Simulation summary

Rb4LiPu3O12 (I4/m, #87) by r²SCAN+U → calculated SOC-corrected band gap 1.06 eV
BaYb2Se4 (Pnma, #62) by r²SCAN+rVV10 → calculated SOC-corrected band gap 0.00 eV
Ag2Ga10Sn (Fmmm, #69) by DFT-r2SCAN → calculated SOC-corrected band gap 0.00 eV
Sc4SnGeN2 (P-6m2) by DFT-r2SCAN → calculated SOC-corrected band gap 0.00 eV